We ran r2SCAN+rVV10 on monolayer Ga<sub>2</sub>Se<sub>3</sub> in the α-In<sub>2</sub>Se<sub>3</sub> structure (at -4% biaxial strain, uniform polarization reversal at fixed lattice, starting with the fourfold metal below and sixfold above, s is the path length over all atoms) (remark: not checked against measurements) and found that its height of the middle anion above the metals' mean at s = 0.27 Å is 0.34 Å, its height of the middle anion above the metals' mean at s = 0.54 Å is 0.32 Å, its height of the middle anion above the metals' mean at s = 0.82 Å is 0.29 Å, its height of the middle anion above the metals' mean at s = 1.11 Å is 0.25 Å, its height of the middle anion above the metals' mean at s = 1.4 Å is 0.19 Å and its height of the middle anion above the metals' mean at s = 1.71 Å is 0.12 Å.